Computed values

compound & case & theory & remark & isotropic ⁶⁷Zn hyperfine coupling a [MHz] & axial ⁶⁷Zn hyperfine coupling b (A∥ = a + 2b) [MHz] \\
\hline
O1 Zn1 & Si$_{\mathrm{Zn}}$-V$_{\mathrm{Zn}}$ associate, charge +1, spin 1/2, about C1 symmetry, nucleus: Zn with 4 O at 1.97 to 1.98 Å, 3.56 Å from the atom with the most spin & DD-PBE0 on HSE06 geometries & the isotropic part lacks core polarization & -1.81 & -0.11 \\